Calculated properties

| crystal | case | functional | remark | charge state stable for all Fermi levels in the Si band gap [e] |
|---|---|---|---|---|
| P on Si's site near the interface of HfO2 on Si(001) | 8.5 Å into the Si from interface 1, the upper (001) face of Si against HfO2 | hybrid DFT (HSE06) | one site in one model; shallow levels aren't counted | 1 |